| Compound | System | Theory | Remark | Result |
|---|---|---|---|---|
| reaction Ru(Me-amd)2(CO)2* → Ru(Me-amd)2(CO)* + CO* on Ru(10-15) precovered with 5.9 Si per nm² | 1.69 nm² cell, Me-amd: N,N'-dimethylacetamidinate | harmonic transition-state theory on optB88-vdW//rev-vdW-DF2 | the same calculation in rev-vdW-DF2 missed its lab check on clean surfaces' barriers; no saddle, as the path falls straight to the products; may be too fast, as any rise to the separated fragments isn't counted | log10 of the reactive sticking coefficient at 300 °C 0.0 |
| the reaction SiH3N(CH3)2* → SiH2N(CH3)2* + H* on Si-terminated tetragonal MoSi2(112) precovered with 1.8 C6H6 per nm² | 1.65 nm² cell | harmonic transition-state theory on r²SCAN+rVV10//rev-vdW-DF2 | the same calculation in rev-vdW-DF2 missed its lab check on clean surfaces' barriers; the barrier may be too high, as the path starts above the reactants' lowest state; any barrier to entering the layer is left out; may be too fast, as any rise to the separated fragments isn't counted | base-10 logarithm of the reaction probability per incident gas molecule at 300 °C, if not blocked by the layer -3.9 |
| HCOOH* → HCOO* + H* on Mo(321) precovered with 10.8 F/nm² | 1.11 nm² surface supercell | harmonic transition-state theory on rev-vdW-DF2 | this method missed its lab check on clean surfaces' barriers; any barrier to entering the layer is left out | base-10 logarithm of the reaction probability per incident gas molecule at 300 °C, if not blocked by the layer -3.5 |
| the reaction Rh(hfac)(CO)2* → Rh(CF3C(O)CC(CF3)O)(CO)2* + H* on Rh(111) precovered with 11.4 Al per nm² | 1.57 nm² cell, hfac: hexafluoroacetylacetonate | harmonic transition-state theory on rev-vdW-DF2 | this method missed its lab check on clean surfaces' barriers; the layer has a lower arrangement that the search missed; the surface itself rearranges; the layer rearranges into a higher form than its reference, and a lower one may exist; the search may have missed a lower arrangement of the layer; may be too fast, as any rise to the separated fragments isn't counted | log10 of the reactive sticking coefficient at 300 °C 0.0 |
| Ir(CH2CHCH2)3* → Ir(CH2CHCH2)2(CH2CHCH)* + H* on Ir(111) precovered with 5.0 O/nm² | 1.61 nm² surface supercell | harmonic transition-state theory on optB88-vdW//rev-vdW-DF2 | the same calculation in rev-vdW-DF2 missed its lab check on clean surfaces' barriers; the barrier may be far too high, as the top wasn't joined to the reactant; the barrier may be too low, as DFT didn't follow the whole path; any barrier to entering the layer is left out; no saddle, as the path falls straight to the products; may be too fast, as any rise to the separated fragments isn't counted | base-10 logarithm of the reaction probability per incident gas molecule at 300 °C, if not blocked by the layer 0.0 |